{"compound": "a-InGaZnO4", "system": "O atom (bonded to 1 Ga and 2 Zn at 1.81 to 1.97 Å), defect-free, quenched sample 8", "method": "HSE06 on r2SCAN geometries", "remark": "such values missed their lab check; a learned potential made the glass", "¹⁷O NMR quadrupolar coupling parameter C_Q [MHz]": 6.46}